Simulation summary

Formula  Space group  System  Functional  Remark  Result
aqueous cleavage of the Si-Si bond of Si(OH)3-SiH2BH3⁻ (a cluster model of boron-doped silicon) by water  -  microsolvated by 3 additional waters, in pure water, associative channel  PBE0-D3(BJ)/SMD//B3LYP-D4  this method missed its lab check  Gibbs free energy of association of the separated reactants into the reactant complex at 25 °C 3.5 kJ/mol; free energy of TS1 with respect to the isolated reactants at 25 °C (Si–O formation with 2 H transfers) 103.4 kJ/mol; Gibbs free energy of the intermediate (adduct) relative to the separated reactants at 25 °C 102.2 kJ/mol; ΔG(TS2) vs. separated reactants (Si-Si breaks, H transfer, 25 °C) 150.2 kJ/mol; relative Gibbs energy of the post-reaction complex (25 °C, separated reactants as zero) -85.2 kJ/mol
pristine tantalum (110) substrate  -  S atom (bonded to H and C, and to 2 Ta of the surface) of intact adsorbed EtSH, areal coverage of 0.81 per square nanometer  PBEsol ΔSCF on r2SCAN+rVV10 geometries  its lab check passed, but had no case like this; at best metastable, as a reacted form is lower  S 2p3/2 binding energy (referenced to the Fermi level, calibrated to one measured line) 163.79 eV
α-cristobalite SiO₂(101) surface with 4.9 single silanol groups per nm²  -  C atom (in C6H20HfN3O3Sn; bonded to 3 H and N; C-N 1.45 Å; one of 4 alike) of the adsorbed product of the step Sn-O-H* + Hf(NMe2)4 → Sn-O-Hf(NMe2)3* + HNMe2 (earlier: SnCl4 binds at O-H and loses Cl as HCl, then H2O replaces the grafted group's Cl with OH, releasing HCl (three times)), areal coverage of 0.61 per square nanometer  HSE06 ΔSCF on r2SCAN+rVV10 geometries  not checked against measurements; the product may have lower forms  core-level C 1s binding-energy shift relative to C bonded to 3 H and N in gaseous Hf(NMe2)4, a mean over 8 such atoms 0.17 eV
C interstitial (C_i) near the interface, nitrided SiO₂ on 4H-SiC polar faces  -  5.5 Å into the amorphous SiO2 from interface 1, the Si face, (0001), of 4H-SiC against nitrided SiO2, bonded to 1 O + 1 Si at charge +2, bonded to 1 O + 2 Si at charge -1  DFT-HSE06  one site in one model; includes a wider rearrangement of the stack; this method missed its lab check; includes rebonding  configuration-coordinate difference ΔQ between the +2 and 0 charge states 10.5 amu^½ Å
dissociation of adsorbed Co(CH₂CHCH₂)(CO)₃ into adsorbed Co(CO)₃ and CH₂CHCH₂ on Si-terminated CoSi₂(111) with 6.1 preadsorbed Co atoms per nm²  -  in-plane cell area 1.49 nm²  harmonic transition-state theory on rev-vdW-DF2  this method missed its lab check on clean surfaces' barriers; a bond is so stretched that an adsorbate may be little more than its pieces; the barrier may be far too high, as the path may not begin at the reactant's lowest pose; a lower path, on which other bonds change too, may exist; only an estimate, as no saddle converged; may be too fast, as any rise to the separated fragments isn't counted  log10 of the rate constant of the forward reaction in s⁻¹ at 200 °C 1.6; log10 of the rate constant of the forward reaction in s⁻¹ at 300 °C 3.4; log10 of the rate constant of the forward reaction in s⁻¹ at 400 °C 4.7
Ge_i in amorphous TiO₂  -  mean over the most stable site of each cell  r2SCAN+rVV10 on r2SCAN geometries  not checked against measurements; a learned potential made the glass; a charge between them is left out, as it didn't stay on the guest  (+4/+2) level relative to the valence band maximum 2.37 eV
Si(001)–Al₂O₃ interface  -  O atom (bonded to 3 Al at 1.79 to 1.85 Å; 2.3 Å from the defect's centre; 2.7 Å into the amorphous Al2O3 from the interface) at an O vacancy (charge +2; 2.8 Å into the amorphous Al2O3 from the interface) in a stack  HSE06 ΔSCF  atoms' shifts narrowly missed their lab check; one small model of the interface; includes a wider rearrangement of the stack  ΔBE(O 1s) vs. the interior mean of defect-free amorphous Al₂O₃ 1.31 eV
adsorbed cyclo[CH₂CH₂CHCHCHCHCHCH] on η2-phase CuAl(001) with Al/Cu termination (lattice axes ordered b < c < a)  -  -  rev-vdW-DF2  -  vibrational zero-point energy change accompanying adsorption 0 eV; net Bader charge of the adsorbate -1.44 e; ΔΦ_ads at an area of 1.23 nm² per adsorbate -0.24 eV; largest harmonic frequency of the adsorbed species 3041 cm⁻¹
Ge(111) terminated with 1 ML Cl (one per top Ge atom) and carrying an extra 6.4 Cl/nm²  -  reaction Cl(g) → Cl(surface), surface area of 1.25 nm² per cell  RPBE//r2SCAN+rVV10  r2SCAN+rVV10 missed its lab check on metals; a rebuilt layer, which a real surface needn't reach  average reaction energy from zero to this coverage -2.22 eV
non-defective Ga-O bond near the Al₂O₃-on-Al₀.₂₅Ga₀.₇₅N(0001) interface  -  0.1 Å into the amorphous Al2O3 from interface 1, the Ga face, (0001), of Al0.25Ga0.75N against Al2O3, total charge 0, reaction: Ga-O + H2 → Ga-H + H-O  r2SCAN + transition-state theory with a kT/h prefactor  one path at one site in one model; not checked against measurements  log10 k_f (k_f in s⁻¹, ZPE-corrected) at 125 °C 0.0; log10 k_f (k_f in s⁻¹, ZPE-corrected) at 400 °C 5.5; decadic logarithm of the ZPVE-corrected rate constant of the reverse reaction in s⁻¹ at 125 °C 7.3; decadic logarithm of the ZPVE-corrected rate constant of the reverse reaction in s⁻¹ at 400 °C 9.8
alpha-Al₂O₃  #167  Mo replacing Al (Mo_Al), +2 charge state, S = 1/2, symmetry close to C1  DFT-HSE06  -  net unpaired spin on all aluminum atoms combined 0.02 electrons; net unpaired spin on all molybdenum atoms combined 0.78 electrons; net unpaired spin on all oxygen atoms combined 0.20 electrons
an SnS-type monolayer of PbSnSeTe (Sn and Te above, Pb and Se below)  -  relaxed from a polar start  DFT-r2SCAN  not checked against measurements  E_v vs. top-surface vacuum level -4.399 eV; conduction band minimum relative to the top vacuum level -3.447 eV